formula & space group & case & method & remark & result & experimental value \\
\hline
Al$_{5}$RhZr & P4/mmm & - & r²SCAN & - & unit-cell parameter a 4.178 angstrom; unit-cell edge length c 6.752 angstrom & - \\
2H-tungsten diselenide & P6$_{3}$/mmc & $\mathrm{Li_{W}}$ center, substituted fraction x = 1/18 & r2SCAN+D3(BJ) & - & unit-cell parameter a 3.316 angstrom; unit-cell edge length c 12.98 angstrom; doped-site bond distance d$_{avg}$, averaged over the 6 nearest neighbours 2.582 angstrom; per-atom volume change ΔV/V$_{0}$ 0.475 % & - \\
Pt$_{5}$S$_{4}$Se$_{3}$Te$_{3}$ & P1 & - & r2SCAN+D3(BJ) & - & unit-cell parameter a 3.754 angstrom; length of lattice vector b 6.439 angstrom; unit-cell edge length c 13.96 angstrom & - \\
Sb6S4Se2Te3 & Cm & - & r2SCAN+D3(BJ) & - & unit-cell parameter a 21.05 angstrom; length of lattice vector b 4.058 angstrom; unit-cell edge length c 10.11 angstrom; calculated density 5.550 g cm⁻³; mean NN distance 2.774 angstrom; cell angle beta (conventional cell) 104.1 degrees & - \\
IrTaSi & P2$_{1}$/m & $\mathrm{Bi_{Si}}$ center (next to 5 Ir and 4 Ta), substituted fraction x = 1/12 & r²SCAN & - & unit-cell parameter a 6.420 angstrom; length of lattice vector b 3.842 angstrom; unit-cell edge length c 11.04 angstrom; doped-site bond distance d$_{avg}$, averaged over the 9 nearest neighbours 2.739 angstrom; per-atom volume change ΔV/V$_{0}$ 2.714 % & - \\
L12 Ni$_{3}$Mn & Pm-3m & vanadium-on-Ni substitution, substituted fraction x = 1/24 & r²SCAN & doubtful & unit-cell parameter a 3.557 angstrom; doped-site bond distance d$_{avg}$, averaged over the 12 nearest neighbours 2.537 angstrom; per-atom volume change ΔV/V$_{0}$ 0.746 % & - \\
PtLa$_{2}$Ge$_{3}$ & Pmm2 & $\mathrm{Ba_{La}}$ center (next to 10 Ge and 2 Pt), substituted fraction x = 1/8 & r²SCAN & - & unit-cell parameter a 4.370 angstrom; length of lattice vector b 4.420 angstrom; unit-cell edge length c 7.374 angstrom; doped-site bond distance d$_{avg}$, averaged over the 12 nearest neighbours 3.380 angstrom; per-atom volume change ΔV/V$_{0}$ 1.895 % & - \\
Mg4In3Ga & P4/mmm & - & r²SCAN & - & unit-cell parameter a 3.207 angstrom; unit-cell edge length c 16.88 angstrom; calculated density 4.891 g cm⁻³; mean NN distance 3.062 angstrom; smallest interatomic separation 2.891 angstrom & - \\
Mg3PdAl3Ge2 & P-62m & As substituting for Ge, 16.7% As & r²SCAN & - & unit-cell parameter a 6.735 angstrom; unit-cell edge length c 4.013 angstrom; doped-site bond distance d$_{avg}$, averaged over the 9 nearest neighbours 2.810 angstrom; per-atom volume change ΔV/V$_{0}$ -0.011 % & - \\
beta-LiPb & Pm-3m & - & r²SCAN & - & unit-cell parameter a 3.543 angstrom & a = 3.529 Å (β, CsCl type, high-temperature phase) \\
SbTe & P-3m1 & $\mathrm{Sc_{Sb}}$ center (site 1 of 3), substituted fraction x = 1/18 & r2SCAN+rVV10 & - & unit-cell parameter a 4.294 angstrom; unit-cell edge length c 24.37 angstrom; doped-site bond distance d$_{avg}$, averaged over the 6 nearest neighbours 2.966 angstrom; per-atom volume change ΔV/V$_{0}$ 0.011 % & - \\
Au$_{5}$Ni$_{3}$ & Cmmm & - & r²SCAN & - & unit-cell parameter a 7.385 angstrom; length of lattice vector b 8.154 angstrom; unit-cell edge length c 3.984 angstrom & - \\
tantalum pentoxide (Ta$_{2}$O$_{5}$) & Cmmm & $\mathrm{H_{O}}$ center (site 3 of 3), 20% H substitution & r²SCAN & - & unit-cell parameter a 3.777 angstrom; length of lattice vector b 12.46 angstrom; unit-cell edge length c 3.790 angstrom; doped-site bond distance d$_{avg}$, averaged over the 2 nearest neighbours 1.861 angstrom; per-atom volume change ΔV/V$_{0}$ -7.539 % & - \\
Al$_{3}$InN$_{4}$ & P2$_{1}$ & $\mathrm{Si_{N}}$ center (site 1 of 4), substituted fraction x = 1/16 & HSE06 & - & unit-cell parameter a 5.605 angstrom; length of lattice vector b 5.279 angstrom; unit-cell edge length c 6.531 angstrom; doped-site bond distance d$_{avg}$, averaged over the 4 nearest neighbours 2.324 angstrom; per-atom volume change ΔV/V$_{0}$ 5.379 % & - \\
CuCs$_{5}$As$_{2}$ & R-3m & - & r²SCAN & - & unit-cell parameter a 6.235 angstrom; unit-cell edge length c 27.87 angstrom; calculated density 4.660 g cm⁻³; mean NN distance 3.199 angstrom; smallest interatomic separation 2.322 angstrom & - \\
InNi$_{2}$La & Pmma & - & PBEsol & - & unit-cell parameter a 5.201 angstrom; length of lattice vector b 4.059 angstrom; unit-cell edge length c 7.087 angstrom; calculated density 8.237 g cm⁻³; mean NN distance 2.589 angstrom; mean bond length at the La site for 13-fold coordination 3.144 angstrom & - \\